Calculated properties

Hf₃Mn₂Ga₆ in Pmmn, No. 59 by DFT-r2SCAN => B_0 111 GPa
Mg₈Ir₂Pt in Immm, No. 71 by DFT-r2SCAN => real part of the dielectric function at 633 nm -9.0, imaginary permittivity ε″ at 633 nm 15
Zr₆Rh₇Ga₁₆ in Fm3̄m, No. 225 by DFT-r2SCAN => main component V_zz of the EFG tensor at Zr 7.70 ×10²¹ V/m², η_Q(Zr) 0.00, Zr quadrupolar coupling constant C_Q (absolute value) 32.8 MHz, highest nuclear quadrupole resonance frequency of zirconium 9.83 MHz
YFe₃Ga₂ in P6/mmm, No. 191 by DFT-r2SCAN => R(450 nm) 48 %, R(550 nm) 53 %, R(633 nm) 54 %, R(650 nm) 55 %